[RPBE on r2SCAN geometries] Si(111), with one H on each top Si atom, after 5.2 exchanges per nm² of H for Cl, one impact of a neutral 25 eV Ar atom, incident along the normal, aimed at a point 0.1 Å from the highest Si atom, on a line that passes 0.10 Å from H 1.5 Å above the top and 0.10 Å from Si at the top, slab at 0 K (remark: not checked against measurements; one trajectory, not a mean): lasting energy change (of the relaxed slab and whatever left it, at rest, over the untouched slab and the free projectile) = 8.25 eV